First-principles data

perovskite-type CaTiO3 in which sodium replaces 4 of the calcium atoms and niobium replaces 4 of the titanium atoms in 8 formula units (one SQS supercell relaxed to zero stress, P1 symmetry, pseudocubic a ≤ b ≤ c) was studied in PBEsol on r2SCAN+rVV10 geometries (remark: not checked against measurements), where its mean Born effective charge of Ti along a equals 7.04 e, its mean Born effective charge of Ti along b equals 6.70 e, its mean Born effective charge of Ti along c equals 6.59 e, its mean Born effective charge of Nb along a equals 8.12 e, its mean Born effective charge of Nb along b equals 8.03 e and its mean Born effective charge of Nb along c equals 7.84 e.

Within PBEsol on r2SCAN+rVV10 geometries, (Zn, Ta) co-doped rutile TiO2 with 1 Zn and 2 Ta on Ti sites in 16 formula units (lowest-energy configuration found, relaxed to zero stress, space group Cm, parent rutile axes with a ≤ b) (remark: not checked against measurements; the rutile cell can't hold a distortion that may lower it) is found to have a mean Born effective charge of Ti along a of 6.06 e, a mean Born effective charge of Ti along b of 6.06 e, a mean Born effective charge of Ti along c of 7.42 e, a mean Born effective charge of Ta along a of 7.63 e, a mean Born effective charge of Ta along b of 7.63 e and a mean Born effective charge of Ta along c of 8.28 e.